{"compound": "Sc5SbTe4", "space_group": "Immm", "method": "DFT-r2SCAN", "enthalpy of formation [eV atom⁻¹]": -1.27}
{"compound": "tetradymite-type Bi2Te2Se", "space_group": "R-3m", "method": "HSE06+D3", "calculated energy gap [eV]": 0.64, "experiment": "band gap 0.3 eV (n-type)"}
{"compound": "pyrite platinum pernitride", "system": "+1.5% uniaxial deformation along [001]", "method": "DFT-r2SCAN", "volume [Å^3/atom]": 9.4}
{"compound": "CrRuCo4Al2", "space_group": "R-3m", "method": "DFT-PBEsol", "remark": "without LO-TO splitting", "highest-frequency Γ mode without LO–TO splitting [cm-1]": 351}
{"compound": "C7H7NO3S", "space_group": "P-1", "system": "pressure: 4 GPa", "method": "SCAN+rVV10", "calculated direct gap Eg,dir [eV]": 1.786}
{"compound": "CsNa2TaSe3O", "space_group": "Cm", "system": "pressure: 1 GPa", "method": "DFT (LDA)", "orientationally averaged effective hole mass (harmonic average) [m0]": 1.043}
{"compound": "NbMo2SiC4", "space_group": "P3m1", "system": "P3m1 order with 30% unlike pairs", "method": "DFT-PBEsol", "volume [Å^3/atom]": 12.4}
{"compound": "CuSe (copper(II) selenide)", "space_group": "C2/m", "method": "DFT-r2SCAN", "crystal density [g/cm3]": 6.564, "mean distance to the closest neighbouring atom [Å]": 2.369, "a [Å]": 6.913, "lattice parameter b [Å]": 3.581, "unit cell dimension c [Å]": 6.320, "β (conventional cell) [deg]": 112.8, "experiment": "CuSe (klockmannite, P63/mmc): density 6.122 g/cm³ (298 K, X-ray density)"}